Simulation summary

YSnGe2 (space group P4/mmm) was studied in DFT (r2SCAN), where its g(EF) equals 0.48 per eV per atom.
Within DFT (r2SCAN), CrCuAl2 (space group P4/mmm) is found to have a g(EF) of 0.46 per eV per atom.
Within DFT (r2SCAN), CaAu4Sn5 (space group Immm) is found to have a g(EF) of 0.39 per eV per atom.
CuMn₄GaSe₈ (space group F4̄3m) was studied in DFT (r2SCAN), where its g(EF) equals 0.37 per eV per atom.
Nb₄WMo₃ (space group P4/mmm) was studied in DFT (r2SCAN), where its g(EF) equals 0.56 per eV per atom.
Ti₂Be₁₇ (space group P6₃/mmc) was studied in DFT (r2SCAN), where its g(EF) equals 0.17 per eV per atom.
PdSnSe (space group P2₁3) was studied in DFT (r2SCAN), where its g(EF) equals 0.12 per eV per atom.
Sr₃Pd₂₀Ge₆ (space group Fm3̄m) was studied in DFT (r2SCAN), where its g(EF) equals 0.36 per eV per atom.
KGaGeTe3 (space group Cmcm) was studied in r2SCAN+rVV10, where its g(EF) equals 0.019 per eV per atom.
La₄GeTeSe₂ (space group P2/m) was studied in r2SCAN+rVV10, where its g(EF) equals 0.40 per eV per atom.
Ti₂MnRh (space group Fm3̄m) was studied in DFT (r2SCAN), where its g(EF) equals 0.24 per eV per atom.
SrMg₈Ag₄ (space group I4/mmm) was studied in DFT (r2SCAN), where its g(EF) equals 0.48 per eV per atom.
Mg2PdSi2 (space group P4/mbm) was studied in DFT (r2SCAN), where its g(EF) equals 0.30 per eV per atom.
La₃Au₈In₃ (space group Immm) was studied in DFT (r2SCAN), where its g(EF) equals 0.51 per eV per atom.
Ce₄Rh₄Si₃ (space group C2/c) was studied in DFT (r2SCAN), where its g(EF) equals 0.87 per eV per atom.
TaNbAu₂ (space group Pmma) was studied in DFT (r2SCAN), where its g(EF) equals 0.65 per eV per atom.